First-principles data

When monoclinic CuF2 is calculated with r2SCAN meta-GGA, the magnetic moment is 0.0 μ_B/atom. When KSbO3 (Fd-3m) is calculated with r2SCAN+rVV10, the calculated electronic band gap is 2.2 eV. When NaMnRuBr6 (P312) is calculated with HSE06 hybrid DFT, the electronic band gap at the HSE06 level is 1.63 eV. When MnFeVTe3 (R3m, #160) is calculated with DFT (PBE), the density is 6.74 g/cc, the signed distance to the hull of all other phases (positive above) is 206 meV/atom, the cohesion energy is 3.59 eV atom⁻¹ and the density of states at the Fermi energy is 1.31 per eV per atom. When K2SnAs2 (Ibam, #72) is calculated with r2SCAN meta-GGA, the V/N is 34 Å^3/atom. We ran r2SCAN meta-GGA on Co6H (P-3m1, #164) and found that its magnetic moment is 0.0 μ_B/atom. We ran HSEsol on Li6CdSe4 (P-42m, #111) and found that its calculated electronic band gap is 3.0 eV. We ran r2SCAN meta-GGA on FeCo2RhIr4 (I4/mmm, #139) and found that its E_f is 0.0 eV atom⁻¹. When LiMnCrO4 (Pmc2_1, #26) is calculated with r2SCAN+U, the magnetic moment is 0.0 μ_B/atom. When RbNa2VO4 (Pmn2_1, #31) is calculated with HSE06 hybrid DFT, the calculated electronic band gap is 5.8 eV. We ran HSE06 hybrid DFT on Cs2InAlF6 (Fm-3m, #225) and found that its calculated lowest direct bandgap is 5.74 eV. When RbNaMoO4 (P3, #143) is calculated with r2SCANh, the E_f is -2.2 eV atom⁻¹.